the surface reaction N₂H₄(ads) → 2 NH₂(ads) on Ru(0001) with NH preadsorbed at a coverage of 9.8 nm⁻² (simulation cell of 1.02 nm² in the surface plane) was studied in RPBE//rev-vdW-DF2 (remark: the barrier may be too high, as the path starts above the reactants' lowest state; the layer rearranges into a higher form than its reference, and a lower one may exist; any barrier to entering the layer is left out), where its energy of the transition state relative to the gas-phase reactant equals 1.02 eV.

Within RPBE//rev-vdW-DF2, the reaction Mo(CH2CHCH2)Cp(CO)2* → Mo(CH2CHCH2)Cp(CO)* + CO* on Mo(110) precovered with 1.7 (Cp) per nm² (simulation cell of 1.75 nm² in the surface plane) is found to have an energy of the transition state relative to the gas-phase reactant of -1.25 eV and an energy of the transition state less that on the clean surface, both relative to the gas of 0.68 eV.